DFT results

When Y2BC2 (I4/mmm, #139) is calculated with PBEsol, the bulk modulus B0 is 123 GPa.